Formula; Space group; Theory; Result
HfPt2S2Se4; P3m1; r²SCAN; calculated electronic band gap 0.5 eV
AgZn2GaSe4; Pm; vdW-DF-C09; ΔEf -0.4 eV atom⁻¹